Calculated properties

At the SCAN level, SrPtAl₆ in P4/mmm (remark: doubtful) shows a DOS within ~0.4 eV of EF of 0.261 states/eV per atom.
According to r²SCAN, a Ba atom occupying a La lattice site (14-fold site) in LaRhSn₂ in C2/m (1/8 substitution) has a DOS within ~0.4 eV of EF of 0.488 states/eV per atom.
According to r2SCAN+SOC, MgSc3Ru2 in P4/mmm has a DOS within ~0.4 eV of EF of 0.545 states/eV per atom.
According to HSE06, a Cr atom occupying a W lattice site (site 1 of 2) in TiW₄Si₁₀ in I4/mmm (12.5% Cr-doped) has a DOS within ~0.4 eV of EF of 0.150 states/eV per atom.
According to optPBE-vdW, ScTi₅N₆ in C2/m has a DOS within ~0.4 eV of EF of 0.406 states/eV per atom.
According to r²SCAN, a Si atom occupying a P lattice site in In₃GaPSb₃ in R3m (1/4 substitution) has a DOS within ~0.4 eV of EF of 0.156 states/eV per atom.
According to HSE06, a neutral Sc vacancy (8-fold site) in Sc4BiAs2 in P21/m (28-atom cell) has a DOS within ~0.4 eV of EF of 0.490 states/eV per atom.
At the r2SCAN+rVV10 level, a Ta atom occupying a Fe lattice site in tetrataenite (NiFe) (1/16 substitution) shows a DOS within ~0.4 eV of EF of 0.596 states/eV per atom, a spin polarisation near the Fermi level of -49.81 %, a total magnetization of the cell of 51.32 μ_B and a largest local spin magnetic moment μ_spin of 3.038 μ_B.